DFT results

At the PBEsol+DMFT level, the (100) surface of Mg₂MnSe₃ (space group #44) (4.2 Å film) (remark: not the ground state) shows a computed energy gap of 3.27 eV.
According to HSE06, PdRh₄Pt₃Ag₄ (space group #8) has a computed energy gap of 0.00 eV.
According to PBEsol, the (110) surface of ordered TiIn₀.₈Al₀.₂ (space group #123) (8.3 Å film) has a computed energy gap of 0.00 eV.
In the lab, bulk Nb5Ga3 (tetragonal, I4/mcm) shows a band gap of 0 eV (a metal, no gap). According to r2SCAN+SOC, the (101) surface of Nb₅Ga₃ (space group #140) (6.8 Å film) has a computed energy gap of 0.00 eV.
According to HSE06, the (001) surface of Sc2As (space group P4/nmm) (22.3 Å film) has a computed energy gap of 0.00 eV.
According to HSE06, the (010) surface of Ag₃GaAl₂ (space group #59) (13.1 Å film) has a computed energy gap of 0.00 eV.
According to r2SCAN, Y₃Pd₃Zn₂Cd (space group #38) has a computed energy gap of 0.00 eV.
At the HSEsol level, Mg₂Hg₆SeSTe₆ (space group #6) shows a computed energy gap of 0.31 eV.
At the vdW-DF-cx level, the (110) surface of Ni₃Cu (space group #123) (5.2 Å film) shows a computed energy gap of 0.00 eV.
At the HSEsol level, the (101) surface of Ta₅Mo₂ (space group #139) (9.6 Å film) shows a computed energy gap of 0.00 eV.
At the HISS level, a (110) film of Ti5Ru3 (about 9 Å thick, with Fe for the outermost Ru) shows a computed energy gap of 0.00 eV.
According to HSE06, the (101̄0) surface of ScPd₂Ga (space group #194) (11.1 Å film) has a computed energy gap of 0.00 eV.